Calculated properties

Task: estimate the DFT (PBE) result for the (111) face of RuGe<sub>2</sub> (space group Fm-3m) (16.9 Å thin film).
Answer: near-Fermi-level density of states (DOS, window half-width ≈ 0.2 eV) 0.716 states/eV per atom